[transition-state theory on HSE06-D3(BJ)//r²SCAN+rVV10] amorphous SiO2 film surface with an areal OH density of 4.1/nm², (2,4-dimethylpentadienyl)(ethylcyclopentadienyl)ruthenium adsorbed on a full inhibitor layer of butylphosphonic acid (bound by BuPO3H2 + OH* → PC4H10O3* + H2O; 3.4 per nm²), 1.45 nm² cell, gas at 10 Pa (remark: not checked against measurements; one patch of a glass that a learned potential made; the slab has a lower form; with estimated vibrations): log10(θ) at adsorption-desorption equilibrium for the intact molecule, 250 °C, reactions ignored = -8.7
[optB88-vdW//rev-vdW-DF2] adsorbed WF6 + adsorbed H → adsorbed WF5 + adsorbed HF on Si-terminated tetragonal WSi2(112) (remark: this method puts whole depositions too far uphill): ΔE of reaction with adsorbates at infinite separation = 0.93 eV